Crystal & Functional & Remark & Log10 of the rate of crossing the barrier through the sheet in s⁻¹ (per opening, from the gas at 1 bar, 25 °C) & Log10 of the rate of crossing the barrier through the sheet in s⁻¹ (per opening, from the gas at 1 bar, 400 °C) \\
\hline
one N₂ molecule on free-standing graphene with a single-ring six-atom vacancy cluster edged by 6 C-H groups (one H per rim carbon) & transition-state theory on HSE06-D3(BJ) on r²SCAN+rVV10 geometries & not checked against measurements; rough, by a factor of ten or more; no tunnelling & -29.3 & -10.0 \\
one molecule of CO on a suspended single-layer h-BN nanosheet with a V6 pore (one hexagon removed) whose 6 edge atoms are each decorated with one H & transition-state theory on HSE06-D3(BJ) on r²SCAN+rVV10 geometries & not checked against measurements; rough, by a factor of ten or more; no tunnelling & -20.3 & -6.1 \\
one Ar atom on free-standing monovacancy (V_C) graphene & transition-state theory on HSE06-D3(BJ) on r²SCAN+rVV10 geometries & not checked against measurements; rough, by a factor of ten or more; no tunnelling & -151.2 & -63.7 \\